Q: What does r2SCAN meta-GGA give for Li3TiSbO6 in C2?
A: The density is 4.18 g/cm³ and the cohesive energy is 4.98 eV/atom.

Task: estimate the r2SCAN+D4 result for orthorhombic ordered Hf<sub>0.5</sub>Ti<sub>0.5</sub>Cl<sub>2</sub> in Pmmn.
Answer: volume 20 Å³/atom

Q: What does AMSET in r2SCAN with spin-orbit coupling give for PbSb2O6-type CaSb<sub>2</sub>O<sub>6</sub> in P-31m (temperature: 300, carriers: electrons, doping: 19)?
A: The mobility of electrons at 300 K by AMSET is 68 cm²/(V s), the Seebeck coefficient with 10¹⁹ electrons per cm³ at 300 K by AMSET is -164 μV/K and the peak power factor with electrons at 300 K by AMSET is 3.3 μW/(cm K²).

Task: estimate the r2SCAN meta-GGA result for LiSnSb in F-43m (wavelength: 210, thickness: 10).
Answer: least plasma energy over polarisations 2.91 eV, energy of the lowest plasmon 4.69 eV, width of the clear window above the lowest plasmon 0.00 eV, reflectance at 210 nm 51 %, lightness L* 95 and redness a* 0.00

Q: What does r2SCAN, for the best-conducting or the mean polarisation give for KCu2S2 in P-3m1?
A: The energy of the lowest plasmon for the best-conducting or the mean polarisation is 1.73 eV.

Q: What does r2SCAN meta-GGA give for paraelectric SbSI?
A: The electron effective mass is 0.39 m_e.

Task: estimate the HSE06 hybrid DFT result for rhombohedral Au<sub>3</sub>Na<sub>2</sub>CsP<sub>2</sub> in R-3m.
Answer: theoretical band gap 0.8 eV

Task: estimate the r2SCAN meta-GGA result for orthorhombic Tl<sub>2</sub>GeI<sub>4</sub> in P2<sub>1</sub>2<sub>1</sub>2.
Answer: change of the mean refractive index with pressure 176.95 10⁻³ per GPa, largest stress-optic coefficient 111.34 per TPa, largest acousto-optic figure of merit for longitudinal sound 1310.24 10⁻¹⁵ s³/kg and largest Brillouin figure n⁷p²/ρv 6085.3 10⁻⁹ m² s/kg

Task: estimate the r2SCAN meta-GGA result for orthorhombic In<sub>5</sub>Ti<sub>3</sub> in Cmmm.
Answer: volume 20 Å³/atom

Task: estimate the r2SCAN+rVV10 result for 1H-AlCaSi.
Answer: volume 22 Å³/atom

Q: What does HSE06 hybrid DFT give for ZrSnF6 in R-3?
A: The theoretical least direct gap is 5.62 eV and the theoretical band gap with spin-orbit coupling is 5.51 eV.

Task: estimate the r2SCAN+rVV10, an upper bound result for trigonal Nb<sub>3</sub>Na<sub>2</sub>KO<sub>9</sub> in P3c1.
Answer: depth of the polar well 7.4 meV per atom and barrier to reversing the polarisation 7.4 meV per atom